Calculations on Hg substituting for Al in VAl12 (space group Im-3) (1 in 24) with r2SCAN-L yield a density of states within about 0.4 eV of the Fermi level of 0.528 states/eV per atom.
Calculations on Fe2PtPdNi2 (space group P4/mmm, no. 123) with PBEsol yield a magnetic moment of 1.24 μB per atom.
With HSE06, we obtain for neutral antisite P on the As sublattice (site 1 of 3) in In2Al5P4As3 (space group R3m, no. 160) (42-site supercell) a theoretical widest gap near the Fermi level of 1.448 eV and a theoretical gap between filled and empty levels of 1.448 eV.
With HSE06+D3(BJ), we obtain for a nanosheet of Hf2VS6 (space group R-3, no. 148) (1 ML) a magnetic moment of 0.11 μB per atom.
With PET-OMAD-S (machine-learned potential), we obtain for InSnBr3 (space group R3c, no. 161) a formation energy of -0.80 eV per atom.
Calculations on an Ag-on-Ir substitution in BaIrNiCu (space group R3m, no. 160) (1/8 substitution) with r2SCAN yield a lattice constant a of 4.257 Å, a lattice constant c of 16.19 Å, a mean distance from the doped site to its 6 nearest neighbours of 2.531 Å and a change in volume per atom of 0.901 %.
With PBEsol, we obtain for the (101) surface of Cr2Rh3 (space group I4/mmm) (7.8 Å film) (remark: doubtful) a density of states within about 0.2 eV of the Fermi level of 1.296 states/eV per atom, a spin polarisation near the Fermi level of 11.81 % and a largest spin moment on one atom of 1.756 μB.
With PBEsol, we obtain for a nanosheet of GeSbTe3 a density of states within about 0.4 eV of the Fermi level of 0.484 states/eV per atom.
Calculations on an Os-on-Fe substitution (next to 3 Co, 7 Fe and 4 Ga) in Fe4CoGa2 (space group R-3m, no. 166) (1/16 substitution) with PBEsol (remark: doubtful) yield a net spin moment of the cell of 31.19 μB.
With r2SCAN, we obtain for a Mg-on-Sn substitution in Mn3GeSn2 (space group P6/mmm, no. 191) (1/12 substitution) a substitution energy of 0.49 eV.
With OFR2, we obtain for an Ag-on-Mo substitution in β-Mn-type Mo3Al2C (1/12 substitution) (remark: doubtful: it includes the strain energy of another functional's geometry) a substitution energy of 1.79 eV.
With HSE06@PBE, we obtain for a sheet of Ga2SeS (space group R3m) (2 layers) a theoretical smallest direct gap of 2.655 eV.
Calculations on WCo5Al4 (space group P4/mmm, no. 123) with r2SCAN yield a lattice constant a of 2.768 Å, a lattice constant c of 15.03 Å, a density of 8.455 g/cm³, a mean distance to the nearest neighbour of 2.446 Å and a shortest distance between two atoms of 2.420 Å.
With LAK, we obtain for Ta3V3RhNi (space group R3, no. 146) (remark: doubtful: it includes the strain energy of another functional's geometry) an energy of mixing from V6RhNi and Ta6RhNi in the Pm-3 structure of 26.12 meV/atom.
Calculations on CaGeSeO6 (space group P312, no. 149) with MS0 (remark: doubtful: it includes the strain energy of another functional's geometry) yield a formation energy of -1.76 eV per atom.
Calculations on O3-NaTiS2 with SevenNet-l3i5 (machine-learned potential) yield a formation energy of -1.37 eV per atom.
Calculations on a neutral missing Cs atom in CsNa2As (space group Pmmn, no. 59) (pure-element reservoirs, 32-atom supercell) with PBEsol yield a formation energy of 1.63 eV.
With B1WC, we obtain for a neutral I self-interstitial in Sc7NiI12 (space group R-3, no. 148) (40-site supercell) (remark: doubtful) a theoretical widest gap near the Fermi level of 0.606 eV and a theoretical gap between filled and empty levels of 0.606 eV.
With HSE06, we obtain for SrCa5Se6 (space group P-62m, no. 189) a formation energy of -2.07 eV per atom.
With HSE06, we obtain for a (100)-oriented surface of BaCdBiF (space group P4/nmm, no. 129) (9.3 Å thick film) an ionization energy of 3.09 eV.
With r2SCAN+D3(BJ)-ATM, we obtain for Ru4SeCl9Br2 (space group Cm) (close pair) a density of states within about 0.4 eV of the Fermi level of 0.578 states/eV per atom.
With r2SCAN+D3(BJ)-ATM, we obtain for a (010)-oriented surface of CaPdCd (space group Pnma, no. 62) (8.6 Å thick film) (remark: doubtful) a density of states within about 0.2 eV of the Fermi level of 0.434 states/eV per atom.
Calculations on an Al-on-Ge substitution in CaAu2Ge2 (space group I4/mmm, no. 139) (1/10 substitution) with PBEsol yield a density of states within about 0.4 eV of the Fermi level of 0.340 states/eV per atom.
Calculations on a nanosheet of Mg2Al2S2Se3 (space group P-3m1, no. 164) (1 ML) with rVV10 yield a formation energy of -1.17 eV per atom.